Calculated properties

HSE06 gives Ga4Al2AsP5 (Cm) (remark: doubtful: it includes the strain energy of another functional's geometry) an energy of mixing ΔE_mix (reference states: Ga2AlP3 and Ga2AlAs3, both in space group Cmc21) of 5.840 meV atom⁻¹.